Calculated properties

When La2CuAu3Sb4 in P-4m2, tetragonal is calculated with PBEsol, the E_f is -0.5 eV per atom.

We ran r²SCAN on Cu4CdHgSn2Se4Te4 in Amm2, orthorhombic and found that its E_f is -0.3 eV per atom.

When BaTeWO6 in P3, trigonal is calculated with WC, the E_f is -2.1 eV per atom.

We ran r2SCAN+rVV10 on Pb6SSeTe4 in Cm, monoclinic (remark: doubtful: it includes the strain energy of another functional's geometry) and found that its E_f is -0.5 eV per atom.